a mean-field microkinetic model on optB88-vdW//rev-vdW-DF2 (worse than guessing on published processes) gives thermal-mode ALD W on W(110) (precursor: WCl$_{6}$, co-reactant: N$_{2}$H$_{4}$) (doses: 10 Pa for 2 s then 100 Pa for 10 s, with 5 s purges) (remark: this model missed its lab check; saturation is unsure, as dense layers rebuild the surface; no growth of W, with solid W2N favoured; that may be false, as this functional puts deposition too far uphill) a net W atom uptake per ALD cycle at 300 °C of 0.00 atoms/nm².